First-principles data

orthorhombic NdTlSb₂ (space group Cmcm, #63), no spin by r2SCAN+rVV10 → density 7.77 g/cm³, D(EF) 0.295 per eV per atom
orthorhombic V₂AlB₂ (space group Cmmm, #65), no spin by DFT (r2SCAN) → density 4.92 g/cm³, E_coh per atom 5.69 eV atom⁻¹, D(EF) 0.968 per eV per atom
monoclinic Mo₇(PO₄)₂(P₂O₇)₅ (space group C2/m, #12) by r2SCAN+U → density 3.49 g/cm³, energy above the lowest-energy combination of other phases 18 meV per atom, D(EF) 0.08 per eV per atom
rhombohedral TlAgO₂ (space group R3̄m, #166) by r2SCAN+rVV10 → density 8.91 g/cm³, energy above the lowest-energy combination of other phases 4 meV per atom, E_coh per atom 3.39 eV atom⁻¹, D(EF) 0.13 per eV per atom
hexagonal Na₄Au₃ (space group P6/mmm, #191) by DFT (r2SCAN) → density 7.46 g/cm³, E_coh per atom 2.36 eV atom⁻¹, D(EF) 0.253 per eV per atom
cubic LaAg₂In (space group Fm3̄m, #225) by DFT (r2SCAN) → density 8.35 g/cm³, energy above the lowest-energy combination of other phases 15 meV per atom, E_coh per atom 3.42 eV atom⁻¹, D(EF) 0.36 per eV per atom
cubic Li₃NbS₄ (space group P4̄3m, #215) by r2SCAN+rVV10 → density 1.87 g/cm³, energy above the lowest-energy combination of other phases 97 meV per atom, E_coh per atom 4.25 eV atom⁻¹; vs expt.: Li3NbS4 (rock salt): density = 2.92 g/cm³ (powder, mechanochemically prepared, may contain amorphous phase, gas pycnometry)
hexagonal Nb₂W₂Fe₃ (space group P6/mmm, #191) by DFT (r2SCAN) → density 11.79 g/cm³, energy above the lowest-energy combination of other phases 71 meV per atom, E_coh per atom 6.08 eV atom⁻¹, D(EF) 0.75 per eV per atom